Crystal, Symmetry, Case, Method, Remark, Result
alpha-gallium nitride, -, "interstitial Pt atom (Pt_i), defect charge +3, electron spin 1/2, point symmetry ~C1", HSE, this charge is never the stable one, net spin on all the Ga atoms 0.03 electrons; net spin on all the N atoms 0.50 electrons; net spin on all the Pt atoms 0.47 electrons
zinc-blende gallium phosphide, F-43m, "N-O pair (N_P–O_P), charge state 0, total spin 1/2, point group approx. Cs", r2SCAN on HSE06 geometries, -, net spin on all the Ga atoms 0.57 electrons; net spin on all the N atoms 0.08 electrons; net spin on all the O atoms 0.07 electrons; net spin on all the P atoms 0.27 electrons
beta-gallium oxide, -, "In-O pair (In_Ga–O_i), S = 1/2 center of charge -1 and roughly C1 symmetry, on the Ga site coordinated by 6 O at 2.00 Å on average", PBEsol on HSE06 geometries, this charge is never the stable one, net spin on all the Ga atoms -0.01 electrons; net spin on all the In atoms 0.00 electrons; net spin on all the O atoms 1.02 electrons